{"compound": "CrBa4As4", "space_group": "No. 137", "method": "r²SCAN+rVV10", "electron effective mass [m_0]": 1.40}
{"compound": "beta-cesium sulphate", "method": "DFT (r2SCAN)", "electron effective mass [m_0]": 0.44}
{"compound": "CsCu(SO4)2", "space_group": "C2/m", "method": "DFT (r2SCAN)", "electron effective mass [m_0]": 5.70}
{"compound": "CoFr2S2", "space_group": "No. 72", "method": "r²SCAN+rVV10", "electron effective mass [m_0]": 4.90}
{"compound": "Ga2CaAs2", "space_group": "No. 10", "method": "DFT (r2SCAN)", "electron effective mass [m_0]": 0.23}
{"compound": "FrRb2H3", "space_group": "P-3m1", "method": "r²SCAN+rVV10", "electron effective mass [m_0]": 0.48}
{"compound": "PdCs2TeS", "space_group": "No. 44", "method": "r²SCAN+rVV10", "electron effective mass [m_0]": 1.10}
{"compound": "Rb3Bi3ZrS8", "space_group": "R-3m", "method": "r²SCAN+rVV10", "electron effective mass [m_0]": 0.43}
{"compound": "OsCuBr6", "space_group": "No. 12", "method": "r²SCAN+rVV10", "electron effective mass [m_0]": 4.40}
{"compound": "C22H16N2O2", "space_group": "P-1", "method": "r²SCAN+rVV10", "electron effective mass [m_0]": 3.00}
{"compound": "C20H28Cd3N2O20", "space_group": "No. 2", "method": "r²SCAN+rVV10", "electron effective mass [m_0]": 6.30}
{"compound": "WO(AsO4)", "space_group": "C2/c", "method": "r²SCAN+U", "electron effective mass [m_0]": 1.00}
{"compound": "HfCu2Cs2Se4", "space_group": "No. 21", "method": "r²SCAN+rVV10", "electron effective mass [m_0]": 0.55}
{"compound": "Mg3Cs2S4", "space_group": "No. 72", "method": "r²SCAN+rVV10", "electron effective mass [m_0]": 0.50}
{"compound": "CuLaBaSe2S", "space_group": "No. 63", "method": "r²SCAN+rVV10", "electron effective mass [m_0]": 0.59}
{"compound": "TaTlOBr2Cl2", "space_group": "No. 5", "method": "r²SCAN+rVV10", "electron effective mass [m_0]": 0.96}
{"compound": "ZrSr2F8", "space_group": "No. 121", "method": "DFT (r2SCAN)", "electron effective mass [m_0]": 7.90}
{"compound": "Ir2CaAs2", "space_group": "No. 154", "method": "DFT (r2SCAN)", "electron effective mass [m_0]": 0.76}
{"compound": "VZnBiO5", "space_group": "No. 14", "method": "DFT (r2SCAN)", "electron effective mass [m_0]": 5.40}
{"compound": "scheelite-type holmium lithium fluoride", "method": "DFT (r2SCAN)", "electron effective mass [m_0]": 0.60}
{"compound": "Li2Cs2SiSe4", "space_group": "No. 2", "method": "r²SCAN+rVV10", "electron effective mass [m_0]": 0.49}
{"compound": "C2H6P2S6", "space_group": "No. 14", "method": "r²SCAN+rVV10", "electron effective mass [m_0]": 1.30}
{"compound": "wurtzite-kesterite ZnAg2SiS4", "method": "DFT (r2SCAN)", "electron effective mass [m_0]": 0.24}
{"compound": "GdPrCl3", "space_group": "No. 12", "method": "r²SCAN+rVV10", "electron effective mass [m_0]": 3.90}
{"compound": "Ba(OH)Br·2H2O", "space_group": "No. 129", "method": "r²SCAN+rVV10", "electron effective mass [m_0]": 0.67}
{"compound": "C12H11NO6", "space_group": "No. 2", "method": "r²SCAN+rVV10", "electron effective mass [m_0]": 10.00}
{"compound": "In5As3S3", "space_group": "No. 25", "method": "r²SCAN+rVV10", "electron effective mass [m_0]": 0.11}
{"compound": "TlDySe2", "space_group": "R-3m", "method": "r²SCAN+rVV10", "electron effective mass [m_0]": 0.71}
{"compound": "ZnTlKBr4", "space_group": "No. 11", "method": "r²SCAN+rVV10", "electron effective mass [m_0]": 0.90}
{"compound": "Co6Zn4MgO16", "space_group": "No. 8", "method": "r²SCAN+U", "electron effective mass [m_0]": 2.70}
{"compound": "Co2VO3(PO4)", "space_group": "Cm", "method": "r²SCAN+U", "electron effective mass [m_0]": 8.90}
{"compound": "IrP3O9", "space_group": "Cc", "method": "DFT (r2SCAN)", "electron effective mass [m_0]": 14.00}